{"compound": "VRu2Ir", "space_group": "Imm2", "method": "r2SCAN meta-GGA", "magnetic moment at the V site [μ_B]": 0.28, "magnetic moment at the Ru site [μ_B]": -0.03}